compound	symmetry	system	method	remark	result
hydroxylated monoclinic HfO₂(1̄11) with 2.3 terminal and 2.3 bridging OH/nm²	-	reaction O-H* + Sb(NMe2)3 → O-Sb(NMe2)2* + HNMe2 (first ligand exchange), 1.31 nm² cell	r2SCAN+rVV10	-	product-state bond length of the newly formed Sb–O bond 1.97 Å
SiH₃SiH₂SiH₂ on TaSi₂(101̄2) with Si termination and an Br precoverage of 7.9 per nm²	-	1.53 nm² cell	RPBE//rev-vdW-DF2	the same calculation in rev-vdW-DF2 missed its lab check on clean surfaces; the surface itself rearranges; the layer rearranges into a higher form than its reference, and a lower one may exist; an adsorbed state may be short-lived; the layer has a lower arrangement that the search missed; may include a further rebuilding of the surface	change in adsorbate binding energy from the clean surface (positive = weakened, negative = strengthened) 1.71 eV
Hf₀.₅Zr₀.₅O₂ (polar orthorhombic Pca2₁) doped with Mg on 6.25% of the cation sublattice and charge-balanced by vacancies on 3.12% of O sites	-	(111) film at +2% biaxial strain, one quasi-random Hf15Zr15Mg2O62 cell, uniform polarization reversal through the tetragonal structure	DFT-PBEsol	not checked against measurements; the tetragonal structure is distorted	switching barrier Eb 18.3 meV per formula unit; energy of the switched state relative to the initial state, with the dopant sites unchanged -3.8 meV per formula unit; ½ΔP on switching, c-axis component 42.1 μC/cm2
bare (010)-oriented β-Ga₂O₃ surface	-	surface O atom (bonded to H and 2 Ga; level with the adsorbate-free surface's top heavy atom) beside the adsorbed product of the step NH3 → NH2* + H* (NH3 dissociates at a bond to H), coverage 0.73 per nm²	r2SCAN ΔSCF on r2SCAN+rVV10 geometries	its lab check passed, but had no case like this; the surface is metastable, as it has a lower form; the product may have lower forms	binding energy Eb of the oxygen 1s level with respect to the vacuum level of the surface without adsorbates (calibrated to one measured line) 538.61 eV; binding energy offset of the oxygen 1s photoemission peak from the substrate's own peak 2.27 eV; O 1s CLS in the initial-state approximation, relative to the substrate peak 1.41 eV; final-state (screening) contribution to the O 1s binding energy shift from the substrate line 0.86 eV
GaP	-	migration of the C interstitial, path: the lowest for long-range travel, charge +2	DFT-r2SCAN	not checked against measurements	migration barrier at a hydrostatic volumetric strain of -1.5% 1.267 eV; migration barrier at a hydrostatic volumetric strain of +1.5% 1.200 eV; lowest migration barrier over all orientations under -2% biaxial strain in the (001) plane 1.482 eV; lowest migration barrier over all orientations under +2% biaxial strain in the (001) plane 1.265 eV; activation energy for migration in the most favorable orientation, uniaxially stressed along [110] to -1% strain 1.305 eV; activation energy for migration in the most favorable orientation, uniaxially stressed along [110] to +1% strain 1.208 eV
low-density a-InGaZnO₄ (ρ = 5.53 g/cm³)	-	Ga atom (neighbours O at 1.84, 1.84, 1.84 and 1.85 Å; nearest metal Zn at 2.98 Å; 3.2 Å from the defect) at interstitial H (charge +1; as a hydroxyl; nearest metals In at 2.7 Å, In at 2.8 Å, In at 3.0 Å, Ga at 3.2 Å and Ga at 3.3 Å)	LAK on r2SCAN geometries	such values missed their lab check; a learned potential made the glass; includes a lasting rearrangement of the glass; the sign means little, as η is near 1	⁷¹Ga quadrupole coupling C_Q (eQV_zz/h) 13.4 MHz; quadrupole asymmetry parameter η 0.91
(111)B-oriented GaAs with a clean 2×2 surface	-	reaction H2S(g) → SH* + H* (dissociative adsorption) at two atoms of one trimer (bare As and bare As), 1.66 nm² cell	RPBE//r2SCAN+rVV10	not checked against measurements; other bonds change too	energy of the product relative to the separated reactants 1.46 eV
hydroxylated (0001) surface of wurtzite ZnO with 5.6 bridging OH groups per nm²	-	surface Zn atom (bonded to 3 O, and to N of the adsorbate; 1.2 Å below the adsorbate-free surface's top heavy atom) beside intact adsorbed SiMe3(NMe2), coverage 0.92 per nm²	r2SCAN on r2SCAN+rVV10 geometries	the slab has an unscreened polarization field; a bond of the surface opens	ground-state q_Bader(Zn) 1.26 e; net Bader charge of the core-ionized zinc atom, core-hole charge included 1.81 e
a-InGaZnO (In:Ga:Zn = 1:3:6)	-	O atom (bonded to 2 In and 2 Zn; 2.69 Å from the defect) at an O vacancy holding one H (charge +1; as H on metal; the missing O was bonded to 3 In and 1 Zn; nearest metals In at 2.2 Å, In at 2.5 Å, Zn at 2.5 Å, In at 2.5 Å and In at 3.0 Å)	LAK on r2SCAN geometries	such values missed their lab check; a learned potential made the glass	¹⁷O quadrupole coupling C_Q (eQV_zz/h) -1.54 MHz
OH-terminated α-cristobalite SiO₂(101) with 4.9 OH nm⁻² as single silanols	-	reaction O-H* + SnMe4 → O-SnMe3* + CH4 (first ligand exchange), 1.63 nm² cell	HSE06-D3(BJ)//r2SCAN+rVV10 with a CCSD(T) cluster correction	not checked against measurements	E_ads before reaction (negative = bound) -0.54 eV; ΔE_rxn (separated reactants → separated products) -1.36 eV; relative energy of the adsorbed product state before desorption (separated reactants = 0) -1.51 eV; gaseous product desorption energy 0.15 eV
Si–H hydrolysis step for Si(SiH₃)(OH)₂-H in water, facilitated by H₃PO₄ (silicon cluster model)	-	3 further explicit waters, etchant at 1 mol/L, associative path	r2SCAN-D4/SMD//B3LYP-D4	this method missed its lab check; the change with temperature is unreliable	base-10 logarithm of the per-bond Eyring rate in s⁻¹ at 80 °C and an etchant concentration of 1 mol L⁻¹ 0.4; base-10 logarithm of the per-bond Eyring rate in s⁻¹ at 160 °C and an etchant concentration of 1 mol L⁻¹ 0.8
a shorted capacitor of polar (Pca21) Hf0.5Zr0.5O2 (001) between W(110) electrodes	-	8 cation planes thick, ordered alloy, bcc W strained to fit the film, abrupt single-domain model, polarization counted from cubic fluorite, with Mo in place of all the outermost cations and 1 O added for each outermost cation at its top interface	spin-polarized r2SCAN+rVV10 on geometries relaxed without spin	not checked against measurements; an energy is sensitive to spin	excess energy of the P↑ state over the P↓ state -0.93 J m-2
Ni₂Al₃	#164	Mg diffusing by the vacancy mechanism, starting from Mg on Ni's site and a vacancy of Ni, whose lowest pair has Mg moved to Al's site	PBEsol on r2SCAN geometries	not checked against measurements; an upper bound; activation energies built on it missed their lab check	activation energy for migration within the (001) plane 2.36 eV; upper bound on the migration barrier for three-dimensional diffusion 3.12 eV; maximum saddle-point energy of the dopant-moving jumps, with the lowest dopant–vacancy pair as zero 1.52 eV
Hf substituting for In near the a-HfO₂/a-In₂O₃ interface	-	3.0 Å into the amorphous In2O3 from interface 1, at a site bonded to 6 O	DFT-r2SCAN	one site in one model; includes a wider rearrangement of the stack; involves a charge at which the stack's own anions bond to each other; not converged with the cell's size	effective correlation energy U_eff at charge state +2 -0.88 eV
amorphous Ga-Zn-O with Ga:Zn = 1:2	-	Zn atom (bonded to 3 O and 1 H; to 3 O without the defect; 1.74 Å from the defect) at interstitial H (charge -1; as H on metal; nearest metals Ga at 1.6 Å, Zn at 1.7 Å, Zn at 2.8 Å, Ga at 3.1 Å and Zn at 3.4 Å)	HSE06 on r2SCAN geometries	such values missed their lab check; a learned potential made the glass; usually not the lowest form at this charge; includes a lasting rearrangement of the glass	electric quadrupole interaction constant C_Q(⁶⁷Zn) -25.8 MHz
a shorted capacitor of tetragonal (P42/nmc) ZrO2 (100) between Ta-ended TaN(111) electrodes	-	8 cation planes thick, clamped to the polar phase's lattice, pseudocubic indices, fourfold axis in the plane along the polar phase's long axis, rock-salt TaN strained to fit the film, abrupt single-domain model	LDA on r2SCAN+rVV10 geometries	the same calculation in HSE06 missed its lab check; an electrode reconstructed; a band edge may be pinned at the Fermi level	n-type Schottky barrier height ΦBn (mean of the two interfaces) 0.32 eV; mean VBO of the two electrode interfaces (EF − EV) 3.69 eV